Computed values

clean (110) facet of W, reaction Si(nPr)(OMe)3 → Si(nPr)(OMe)2* + OMe* (Si(nPr)(OMe)3 = trimethoxy(propyl)silane), A = 1.13 nm², P = 10 Pa | transition-state theory on rev-vdW-DF2//r²SCAN+rVV10 (remark: this method missed its lab check on sticking probabilities) | log10 of the reverse rate constant in s⁻¹ (250 °C): 5.1 | log10 of the reaction probability per collision (250 °C): 0.0
clean (100)-oriented TiN surface, reaction [CH3S]* + Ru(tmm)(CO)3 → [CH3S]Ru(tmm)(CO)2* + CO (Ru(tmm)(CO)3 = tricarbonyl(trimethylenemethane)ruthenium) at a full inhibitor layer of methanethiol (bound by MeSH → CH3S* + ½ H2; 6.2 per nm²), A = 1.78 nm², P = 10 Pa | transition-state theory on optB88-vdW//r²SCAN+rVV10 (remark: not checked against measurements; an unconfirmed saddle; its electronic state is in doubt; with estimated vibrations) | log10 of the reverse rate constant in s⁻¹ (250 °C): 9.5
clean (0001) facet of Ru, reaction HfCp(NMe2)3 → C11H22HfN3* + H* (by C-H scission; HfCp(NMe2)3 = (cyclopentadienyl)tris(dimethylamido)hafnium) at a full inhibitor layer of 1,3-dimethylimidazol-2-ylidene (bound by IMe → C5H7N2* + ½ H2; 3.8 per nm²), less one molecule per cell,, A = 1.57 nm², P = 10 Pa | transition-state theory on rev-vdW-DF2//r²SCAN+rVV10 (remark: not checked against measurements; a product has no bond to the surface, and might desorb; with estimated vibrations) | log10 of the reverse rate constant in s⁻¹ (250 °C): 9.0